{"compound": "orthorhombic Fe6In2SnPb3", "space_group": "Imm2", "method": "HSE12", "remark": "not the ground state", "theoretical bandgap energy [eV]": 0.00}
{"compound": "tetragonal Mn4FePtPd4", "space_group": "P4mm", "method": "HISS", "remark": "not the ground state", "N(E) within ~0.2 eV of EF [states/eV per atom]": 0.256, "near-EF spin polarization [%]": -9.35, "largest single-site spin moment (m_max) [μB]": 4.556}
{"compound": "monoclinic Ta2Te3", "space_group": "C2/m", "system": "-1.5% axial strain in the [010] direction", "method": "v2-sregTM", "N(E) within ~0.2 eV of EF [states/eV per atom]": 0.438}
{"compound": "Mn2CoPt2Pd3", "space_group": "Amm2", "system": "at 5 GPa", "method": "PBEsol+DMFT", "largest screened d-shell local moment in the paramagnetic phase [μB]": 3.819, "maximum equal-time d-shell moment [μB]": 3.938}